DFT results

Ga6P3SbAs2 [Cm] / DFT-HSE06 / energy of mixing from Ga2PAs and Ga2PSb in the Cm structure 13.32 meV/atom